## Zr4V4Ni3Ru (Amm2)
DFT-r2SCAN results
calculated bandgap: 0.00 eV

## AgTe4V2 (I4_1/amd)
r2SCAN+rVV10 results
G: 10.7 GPa
elastic modulus: 30.3 GPa
Poisson ratio (ν): 0.41
ρ_calc: 6.37 g/cm³
B: 57.0 GPa
Ranganathan–Ostoja-Starzewski anisotropy index: 1.6